Computed values

With PET-OMat-S+D3(BJ) (machine-learned potential), we obtain for In₂Te₂BrI (Cm) a Voigt–Reuss–Hill shear modulus of 7.07 GPa, a Young's modulus (Voigt–Reuss–Hill average) of 17.90 GPa and a Voigt-Reuss-Hill Poisson ratio ν_VRH of 0.266.

With HSE12, we obtain for Ba₂LaBiO₆ (barium lanthanum bismuth oxide) (C2/m) (uniaxial [010] strain of -1.5%) (remark: without LO-TO splitting) a highest-frequency Γ mode without LO–TO splitting of 688 cm-1.